First-principles data

formula  symmetry  theory  result
PdAsO<sub>4</sub>·H<sub>2</sub>O  C2/c, No. 15  DFT (r2SCAN)  average volume of palladium atoms by Bader partitioning 12.7 Å3; average volume of hydrogen atoms by Bader partitioning 1.5 Å3; average volume of arsenic atoms by Bader partitioning 7.8 Å3; average volume of oxygen atoms by Bader partitioning 14.7 Å3
Ba<sub>3</sub>BiSb<sub>2</sub>O<sub>9</sub>  P-3m1, No. 164  DFT (r2SCAN)  average volume of barium atoms by Bader partitioning 23.5 Å3; average volume of bismuth atoms by Bader partitioning 16.0 Å3; average volume of antimony atoms by Bader partitioning 10.3 Å3; average volume of oxygen atoms by Bader partitioning 14.1 Å3
V8Ga  I4/mmm  DFT (r2SCAN)  average volume of vanadium atoms by Bader partitioning 13.1 Å3; average volume of gallium atoms by Bader partitioning 17.5 Å3
FeRhCu<sub>2</sub>  I-4m2, No. 119  DFT (r2SCAN)  average volume of iron atoms by Bader partitioning 10.6 Å3; average volume of rhodium atoms by Bader partitioning 16.1 Å3; average volume of copper atoms by Bader partitioning 11.4 Å3
CaCd<sub>2</sub>As<sub>2</sub>  P-3m1, No. 164  DFT (r2SCAN)  average volume of calcium atoms by Bader partitioning 14.5 Å3; average volume of cadmium atoms by Bader partitioning 21.4 Å3; average volume of arsenic atoms by Bader partitioning 31.9 Å3
Mg<sub>5</sub>Ag<sub>2</sub>  C2/c, No. 15  DFT (r2SCAN)  average volume of magnesium atoms by Bader partitioning 9.0 Å3; average volume of silver atoms by Bader partitioning 47.2 Å3
ScRh2Ge  P4/mmm  DFT (r2SCAN)  average volume of scandium atoms by Bader partitioning 9.3 Å3; average volume of rhodium atoms by Bader partitioning 17.8 Å3; average volume of germanium atoms by Bader partitioning 15.0 Å3
CsKSeS  P3m1, No. 156  r²SCAN+rVV10  average volume of cesium atoms by Bader partitioning 40.9 Å3; average volume of potassium atoms by Bader partitioning 22.6 Å3; average volume of selenium atoms by Bader partitioning 41.8 Å3; average volume of sulfur atoms by Bader partitioning 36.5 Å3
EuPdH<sub>3</sub>  Pm-3m, No. 221  DFT (r2SCAN)  average volume of europium atoms by Bader partitioning 18.6 Å3; average volume of palladium atoms by Bader partitioning 18.4 Å3; average volume of hydrogen atoms by Bader partitioning 5.8 Å3
C16H14N3O4Re  P21  r²SCAN+rVV10  average volume of nitrogen atoms by Bader partitioning 13.0 Å3; average volume of hydrogen atoms by Bader partitioning 6.5 Å3; average volume of rhenium atoms by Bader partitioning 13.4 Å3; average volume of carbon atoms by Bader partitioning 10.5 Å3; average volume of oxygen atoms by Bader partitioning 18.0 Å3
Cu7Zn4Ga  P-1  DFT (r2SCAN)  average volume of copper atoms by Bader partitioning 12.3 Å3; average volume of zinc atoms by Bader partitioning 12.2 Å3; average volume of gallium atoms by Bader partitioning 13.1 Å3
ordered Hf<sub>0.25</sub>Zr<sub>0.75</sub>Ru  Pmmm, No. 47  DFT (r2SCAN)  average volume of hafnium atoms by Bader partitioning 13.1 Å3; average volume of zirconium atoms by Bader partitioning 12.9 Å3; average volume of ruthenium atoms by Bader partitioning 21.4 Å3
Cd(SH)Cl  Pmn2<sub>1</sub>, No. 31  DFT (r2SCAN)  average volume of cadmium atoms by Bader partitioning 16.8 Å3; average volume of hydrogen atoms by Bader partitioning 5.9 Å3; average volume of sulfur atoms by Bader partitioning 26.6 Å3; average volume of chlorine atoms by Bader partitioning 29.4 Å3
Cs<sub>2</sub>Ni<sub>3</sub>VF<sub>12</sub>  R-3m, No. 166  r²SCAN+U  average volume of cesium atoms by Bader partitioning 37.4 Å3; average volume of nickel atoms by Bader partitioning 8.7 Å3; average volume of vanadium atoms by Bader partitioning 6.4 Å3; average volume of fluorine atoms by Bader partitioning 14.1 Å3
ScNb<sub>3</sub>Ru<sub>4</sub>  Pmmm, No. 47  DFT (r2SCAN)  average volume of scandium atoms by Bader partitioning 9.6 Å3; average volume of niobium atoms by Bader partitioning 13.4 Å3; average volume of ruthenium atoms by Bader partitioning 19.3 Å3
Ag6Au2Zn  C2/m  DFT (r2SCAN)  average volume of silver atoms by Bader partitioning 17.0 Å3; average volume of gold atoms by Bader partitioning 20.0 Å3; average volume of zinc atoms by Bader partitioning 12.2 Å3
Pb<sub>2</sub>OICl  Cmme, No. 67  r²SCAN+rVV10  average volume of lead atoms by Bader partitioning 24.5 Å3; average volume of oxygen atoms by Bader partitioning 14.5 Å3; average volume of iodine atoms by Bader partitioning 45.5 Å3; average volume of chlorine atoms by Bader partitioning 25.6 Å3
Pb3Te2At2  C2/m  r²SCAN+rVV10  average volume of lead atoms by Bader partitioning 28.2 Å3; average volume of tellurium atoms by Bader partitioning 43.8 Å3; average volume of astatine atoms by Bader partitioning 51.7 Å3
ordered Ba<sub>0.125</sub>Sr<sub>0.125</sub>Ca<sub>0.75</sub>  P-6m2, No. 187  DFT (r2SCAN)  average volume of barium atoms by Bader partitioning 43.8 Å3; average volume of strontium atoms by Bader partitioning 32.2 Å3; average volume of calcium atoms by Bader partitioning 50.7 Å3
Y<sub>2</sub>Ni<sub>3</sub>AgGe<sub>4</sub>  P-4m2, No. 115  DFT (r2SCAN)  average volume of yttrium atoms by Bader partitioning 15.3 Å3; average volume of nickel atoms by Bader partitioning 14.8 Å3; average volume of silver atoms by Bader partitioning 18.6 Å3; average volume of germanium atoms by Bader partitioning 18.2 Å3
URhSn  P-62m, No. 189  DFT (r2SCAN)  average volume of uranium atoms by Bader partitioning 21.4 Å3; average volume of rhodium atoms by Bader partitioning 21.4 Å3; average volume of tin atoms by Bader partitioning 21.4 Å3
Nb<sub>2</sub>CoRh<sub>5</sub>  Amm2, No. 38  DFT (r2SCAN)  average volume of niobium atoms by Bader partitioning 12.1 Å3; average volume of cobalt atoms by Bader partitioning 11.7 Å3; average volume of rhodium atoms by Bader partitioning 15.5 Å3
MgZrP  P4/nmm, No. 129  DFT (r2SCAN)  average volume of magnesium atoms by Bader partitioning 6.7 Å3; average volume of zirconium atoms by Bader partitioning 18.3 Å3; average volume of phosphorus atoms by Bader partitioning 32.3 Å3
Fe<sub>3</sub>Pt  Cmcm, No. 63  DFT (r2SCAN)  average volume of iron atoms by Bader partitioning 11.2 Å3; average volume of platinum atoms by Bader partitioning 18.4 Å3